## Si27C18O45H54 model of porous organosilicate glass (SiCOH) with two methyls for every three silicon atoms, reaction Si-CH3 + H2O → Si-OH + CH4 of one molecule with one Si-CH3 bond, attack on Si bonded to 3 O and 1 C, cleaving one typical 1.84 Å bond to C that carries 3 H and 1 Si, at 110°, 111° and 111° to that bond
r2SCAN+rVV10 results
remark: not checked against measurements; the glass is a bond-switching model
energy of the unreacted molecule adjacent to the bond vs. the isolated molecule and guest-free glass: -0.48 eV

## gas-phase reaction HfI4 + B(OH)(OSiH3)2 → Hf(OB(OSiH3)2)I3 + HI, second reactant: a molecular model of boron's hydroxyl; surface modeled: silica
PBE0-D3(BJ)//ωB97X-D3(BJ) results
remark: not checked against measurements; the new group bends back onto the metal, which a surface may not allow
molar reaction enthalpy ΔrH at T = 298 K: -5.0 kJ mol⁻¹

## NiCl2* + SiH3* -> NiCl* + SiH3Cl* on Si-terminated NiSi2 (111)
harmonic transition-state theory on optB88-vdW//rev-vdW-DF2 results
remark: the same calculation in rev-vdW-DF2 missed its lab check on barriers; the saddle is only one stage's, and another may be higher; DFT didn't follow the whole path
log10 of the forward rate constant in s⁻¹ at 200 °C, per site at unit coverages: 3.1
log10 of the forward rate constant in s⁻¹ at 300 °C, per site at unit coverages: 4.6
log10 of the forward rate constant in s⁻¹ at 400 °C, per site at unit coverages: 5.6
lg(k_rev/s⁻¹) at 300 °C, site-normalised, unit coverages: 5.2

## CuAu-I GaAlAs2, chromium on the aluminum site (Cr_Al), alloy with an ordered atomic arrangement
DFT (r2SCAN) results
nearest-neighbour distance dNN of Cr (neighbour: As), charge +1: 2.42 Å
Cr dopant offset from the lattice site at q = +1: 0.04 Å
nearest-neighbour distance dNN of Cr (neighbour: As), charge 0: 2.45 Å
Cr dopant offset from the lattice site at q = 0: 0.09 Å
nearest-neighbour distance dNN of Cr (neighbour: As), charge -1: 2.47 Å
Cr dopant offset from the lattice site at q = -1: 0.02 Å

## gas-phase dissociative electron attachment e⁻ + GeH3(OMe) → GeH2(OMe)⁻ + H
B2GP-PLYP-D3(BJ)//ωB97X-D3(BJ) results
remark: not checked against measurements
thermochemical reaction threshold ΔE(0 K): 1.71 eV

## atomistic model 2 of SiO2 on the basal planes of 4H-SiC, C atom (bonded to 1 H at 1.09 Å and 3 Si at 1.86 to 1.87 Å; 0.8 Å into the 4H-SiC from the interface at the C face (000-1) of 4H-SiC) in a stack
hybrid DFT (HSE06) results
remark: one small model of the interface
ground-state C partial charge from intrinsic atomic orbitals: -1.00 e

## monoclinic gallium sesquioxide, carbon in an interstitial position (C_i), charge 0, at a 3-fold site of O, C1 symmetry, atom: the defect's C, with 1 O and 2 Ga as neighbours
DFT (r2SCAN) results
on-site IFC along the stiffest principal axis (rest of the lattice fixed): 62.5 eV/Å²
self-force constant along the middle principal axis with the rest of the lattice frozen: 31.4 eV/Å²
lowest eigenvalue of the single-atom Hessian (all other atoms frozen): 7.76 eV/Å²

## first intermediate in the aqueous cleavage of the Si-Si bond of SiH2(OH)-SiH2PH2 (a cluster model of phosphorus-doped silicon) by HF2⁻, 3 further explicit waters, etchant at 1 mol/L, associative path; at this point: adduct
ωB97M-V/SMD//B3LYP-D4 results
Si-Si Wiberg bond order (bond to the leaving group): 0.93
central Si atomic charge (IAO): 0.92 e
IAO charge on the leaving Si: 0.31 e
Si-F WBO (newly formed bond): 0.41

## monoclinic (P21/c) HfO2 with Ni on 9.38% of the cation sites and compensating vacancies on 4.69% of the O sites, stress-free, one quasi-random Hf29Ni3O61 cell
DFT-LDA results
remark: not checked against measurements
energy relative to the polar orthorhombic Pca2_1 phase: -32.1 meV per formula unit

## non-crystalline InGaZnO4, In atom (bonded to 6 O; 3.65 Å from the defect) at an O vacancy (charge 0; the missing O was bonded to 2 Ga and 1 Zn; nearest metals Ga at 1.3 Å, Zn at 1.9 Å, Ga at 2.5 Å, Ga at 3.1 Å and Zn at 3.4 Å)
LAK on r2SCAN geometries results
remark: such values missed their lab check, which had only other elements; a learned potential made the glass
¹¹⁵In NMR quadrupolar coupling parameter C_Q: 236 MHz

## Al2Ti [Cmmm], 0.2 at.% Al excess, a < b
RPBE + transition-state theory with r2SCAN vibrations results
remark: the same calculation in r2SCAN missed its lab check on diffusion in compounds; may not be converged with the cell's size; a lower path may exist
Ea of the net-transport (non-tracer) diffusivity of Al along b at 300 °C: 2.72 eV
log10 D_Al (cm²/s) at 100 °C, ∥ b, net transport, not tracer: -40.8
log10 D_Al (cm²/s) at 300 °C, ∥ b, net transport, not tracer: -28.0
log10 D_Al (cm²/s) at 400 °C, ∥ b, net transport, not tracer: -24.4

## reaction Mo((CH3)3CN)2(N(CH3)2)2* + O* → Mo(CH3C(CH2)(CH3)N)((CH3)3CN)(N(CH3)2)2* + OH* on Mo(110) precovered with 4.6 O per nm², 1.75 nm² of surface per periodic cell
harmonic transition-state theory on r2SCAN+rVV10//rev-vdW-DF2 results
remark: the same calculation in rev-vdW-DF2 missed its lab check on clean surfaces' barriers; may be too fast, as any rise to the separated fragments isn't counted
log10 of the forward rate constant in s⁻¹ at 200 °C, per site at unit coverages: -7.1
log10 of the forward rate constant in s⁻¹ at 300 °C, per site at unit coverages: -3.7
log10 of the forward rate constant in s⁻¹ at 400 °C, per site at unit coverages: -1.3

## monoclinic hafnium(IV) oxide [P21/c], titanium-nitrogen pair (Ti_Hf–N_O), ground-state structure at each charge state q
DD-r2SCAN results
remark: not checked against measurements
trace of the relaxation volume tensor for q = +2, EF at the VBM: -3.1 Å³
Ω_rel for q = +2 with EF at the conduction-band minimum: -0.6 Å³

## rupture of the Si–N linkage of Si(NH2)3-NH2, a molecular model of silicon nitride, by F⁻ together with NH4⁺ in aqueous medium, explicit solvation by 3 extra waters, 1 molar etchant in preassociated form, associative channel, distinct from the lowest channel identified
PBE0-D3(BJ)/SMD//B3LYP-D4 results
remark: this method missed its lab check; ωB97M-V's Si-N barriers are far below those from measured etch rates
overall free-energy barrier ΔG‡ (25 °C, largest climb from the reactants or any earlier minimum): 44.3 kJ mol⁻¹

## splitting of RhCl(PF3)* into RhCl* and PF3* on the (111) face of rhodium with preadsorbed nitrogen at 6.0 × 10¹⁴ cm⁻², 1.01 nm² of surface per periodic cell
optB88-vdW//rev-vdW-DF2 results
remark: the same calculation in rev-vdW-DF2 missed its lab check on clean surfaces' barriers; the layer has a lower arrangement that the search missed
forward activation barrier from the adsorbed reactant: 1.17 eV
change in transition-state energy from the clean surface, with both energies relative to the gas: 1.03 eV

## magnesium monoxide (MgO) [Fm-3m], boron on the magnesium site (B_Mg), q = +1, with off-site relaxation of the boron atom
hybrid DFT (HSE06) results
B–O distance for the 3 nearest O atoms among the neighbors of B and of its initial site: 1.41 Å
B–O stretching force constant for the 3 nearest O atoms among the neighbors of B and of its initial site: 19.8 eV/Å²
B–O distance (4th to 6th nearest O among the neighbors of B and of its initial site): 2.82 Å
radial force constant for the 4th to 6th shortest B–O contacts (counting O atoms neighbouring B or its unrelaxed site): -1.8 eV/Å²

## bare Ru(0001), reaction Ru(dmpd)2 → C14H21Ru* + H* (by C-H scission; Ru(dmpd)2 = bis(2,4-dimethylpentadienyl)ruthenium) at a full inhibitor layer of aniline (bound by aniline → C6H6N* + ½ H2; 1.9 per nm²), less one molecule per cell,, 1.57 nm² cell, gas at 10 Pa
transition-state theory on r2SCAN+rVV10 results
remark: not checked against measurements; with estimated vibrations
activation energy for reaction out of the adsorbed state from the Arrhenius equation at 250 °C: 0.03 eV
log10 of the frequency factor for reaction of the adsorbed molecule in s⁻¹ at 250 °C: 13.1
log10 of the rate constant from the adsorbed state in s⁻¹ at 250 °C: 12.8
log10(k_rev/s⁻¹) at 250 °C: 6.5
log10 of the reactive sticking coefficient at 250 °C: 0.0

## tetragonal (P42/nmc) Hf0.5Zr0.5O2 with Ce on 6.25% of the cation sites, clamped to the polar phase's (001) plane at 0% biaxial strain, in its own lowest orientation, one quasi-random Hf15Zr15Ce2O64 cell
r2SCAN+rVV10 results
remark: this method missed its lab check
average clamped static dielectric constant: 66.3
out-of-plane static permittivity at fixed strain, fourfold axis in plane: 90.6
minimum principal value of the static relative permittivity tensor at fixed strain: 18.8
intermediate principal static dielectric constant at constant strain: 82.8
largest eigenvalue of the static dielectric tensor at fixed strain: 97.5

## HfO2/SiO2/Si(001), Si atom (bonded to 3 O at 1.63 to 1.66 Å and 1 Si at 2.39 Å; 1.3 Å from the defect's centre; 2.5 Å into the amorphous SiO2 from the Si/SiO2 interface at the channel's lower face) at an O vacancy (charge 0; 2.2 Å into the amorphous SiO2 from the Si/SiO2 interface at the channel's lower face) in a stack
r2SCAN ΔSCF on HSE06 geometries results
remark: atoms' shifts narrowly missed their lab check; one small model of the interface; the frozen core made Si's shifts 12% too large in test molecules; includes this model's interface dipole
Si 2p CLS vs. the average BE inside defect-free Si: 2.19 eV

## Ge(110), with one H on each top Ge atom, etch step (*Ge)(*GeH)2GeH + HCl(g) → (*Ge)(*GeH)GeHCl + *GeH2 (HCl breaking the Ge-Ge chain bond), 1.36 nm² cell
HSE06-D3(BJ)//r2SCAN+rVV10 results
remark: r2SCAN+rVV10 missed its lab check on barriers
forward barrier from the adsorbed state: 2.04 eV
transition state energy ETS referenced to the free reactants: 1.86 eV
reverse barrier: 1.47 eV
overall energy barrier (largest rise from any state to a later one): 2.04 eV

## loss of H⁻ on electron attachment to an isolated CF3CF=CH2 molecule to leave neutral CF3CFCH, parent molecule: 2,3,3,3-tetrafluoropropene
B2GP-PLYP-D3(BJ)//ωB97X-D3(BJ) results
remark: not checked against measurements
thermochemical reaction threshold ΔE(0 K): 4.38 eV

## CaTiO3 with the perovskite structure, (001) epi film fully strained to LaNiO3, SG P21/m, pc axes a ≤ b
PBEsol on r2SCAN+rVV10 geometries results
remark: this method missed its lab check
optical dielectric constant along the a axis: 6.29
electronic dielectric constant ε∞ along b: 6.28
c-axis electronic dielectric constant: 6.28

## Cu2O(100) with 5.6 bridging OH/nm² (model of native copper oxide), reaction O-H* + hexyne → O-(hexyne·H)* (hexyne = 3-hexyne), surface cell area 1.43 nm², p = 10 Pa
transition-state theory on r2SCAN+rVV10 results
remark: this method missed its lab check on sticking probabilities; a lower path may exist
activation energy for reaction out of the adsorbed state from the Arrhenius equation at 250 °C: 1.19 eV
log10 of the frequency factor for reaction of the adsorbed molecule in s⁻¹ at 250 °C: 11.3
log10 of the rate constant from the adsorbed state in s⁻¹ at 250 °C: -0.2
log10(k_rev/s⁻¹) at 250 °C: -6.1
log10 of the reactive sticking coefficient at 250 °C: -10.3

## a parallel bilayer of WSe2 in AbA BcB stacking, under a vertical pressure of 1 GPa, sites lettered from the bottom, anions in capitals
rev-vdW-DF2 results
remark: not checked against measurements; sensitive to the choice of valence shells
vdW gap d_vdW (atomic plane to atomic plane): 3.065 Å

## rutile tin(IV) oxide, arsenic on the tin site (As_Sn), q = +1, defect density 1×10²⁰ cm⁻³, without phonon-carrier scattering, orientational average
r2SCAN + T-matrix and Boltzmann transport results
remark: this method missed its lab check on dopants that give free carriers; the defect's scattering is probably a little low
κph at 300 K for a 20 nm phonon-boundary scattering length: 10.7 W m-1 K-1
κph at 300 K for a 100 nm phonon-boundary scattering length: 20.1 W m-1 K-1
κph at 300 K for a 1000 nm phonon-boundary scattering length: 31.8 W m-1 K-1

## dissociation of PdCl⁺ into Pd and Cl⁺ in the gas phase
ωB97M-V//ωB97X-D3(BJ) results
remark: not checked against measurements
0 K dissociation energy: 5.99 eV

## gaseous Cu(N2), name: (dinitrogen)copper
ωB97M-V without VV10//ωB97X-D3(BJ) results
dipole moment: 0.27 D

## Al(CH3)3 on a clean Ti(0001) slab, molecular adsorption, coverage 0.84 nm⁻²
r2SCAN+rVV10 results
remark: the slab's magnetism is unchecked; the slab's magnetism is probably much exaggerated; at best metastable, as a reacted form is lower in r2SCAN+rVV10
shortest adsorbate–surface Al–Ti distance: 2.70 Å
shortest adsorbate–surface C–Ti distance: 2.33 Å
shortest adsorbate–surface H–Ti distance: 2.04 Å
largest change in Al-C bond length on adsorption: 0.214 Å
largest change in C-H bond length on adsorption: 0.110 Å

## polar orthorhombic (Pca21) HfO2 with Ce on 6.25% of the cation sites, (111) film at +1% biaxial strain, one quasi-random Hf30Ce2O64 cell
r2SCAN+rVV10 results
mean Born charge of cerium: 5.44 e
mean Born charge of hafnium: 5.23 e
mean Born charge of oxygen: -2.62 e

## the aqueous cleavage of the Si-C bond of Si(OH)3-CH(SiH3)2 (a cluster model of SiC or SiCO) by F⁻, 3 further explicit waters, etchant at 1 mol/L, associative path
r2SCAN-D4/SMD//B3LYP-D4 results
remark: this method missed its lab check
complexation free energy at 25 °C (reactant complex minus separated reactants): 1.7 kJ mol⁻¹
relative Gibbs energy of TS1 (Si-F formation, 25 °C, separated reactants taken as zero): 40.9 kJ mol⁻¹
ΔGIM relative to the sum of the isolated reactants (adduct intermediate, T = 25 °C): 29.3 kJ mol⁻¹
Gibbs free energy of TS2 (Si–C bond cleavage with H transfer) relative to the separated reactants at 25 °C: 96.7 kJ mol⁻¹
ΔG of the product complex vs. separated reactants (25 °C): -59.8 kJ mol⁻¹

## one Al atom filling a monovacancy 1.8 Å beneath the Cu(100) surface
r2SCAN+rVV10 on rescaled rev-vdW-DF2 geometries results
remark: the same calculation in rev-vdW-DF2 missed its lab check on pure metals
reaction energy ΔE for host + Al(s) → Al-substituted host + Cu(s): -0.66 eV
energy change on moving the impurity to this site from an equivalent site 5.4 Å below the surface: 0.06 eV

## non-crystalline In–Ga–Zn oxide with [In]:[Ga]:[Zn] = 3:1:2, In atom (bonded to 5 O; to 6 O without the defect; 2.51 Å from the defect) at an O vacancy holding one H (charge +1; as H on metal; the missing O was bonded to 1 In, 1 Ga and 2 Zn; nearest metals Zn at 2.0 Å, Zn at 2.0 Å, In at 2.5 Å, Ga at 2.9 Å and Ga at 3.2 Å)
DFT (r2SCAN) results
remark: such values missed their lab check, which had only other elements; a learned potential made the glass
¹¹⁵In NMR quadrupolar coupling parameter C_Q: 222 MHz
η (EFG): 0.31